[DFT-LDA] permingeatite (Cu3SbSe4), Bi_Cu (site 2 of 2), site fraction 1/24 (remark: doubtful: it includes the strain energy of another functional's geometry): substitution energy = 1.1 eV